First-principles data

DFT-r2SCAN predicts that Ga4Al2P3As3 [P1] (-2% uniaxial strain along [010]) has a longest distance from As to its first shell of neighbours of 2.451 Å and a mean transverse strain of 0.468 %.
PW91 predicts that CuAuCo [P3m1] (at 5 GPa) has a density of states within about 0.2 eV of the Fermi level of 0.861 states/eV per atom and a largest spin moment on one atom of 1.760 μB.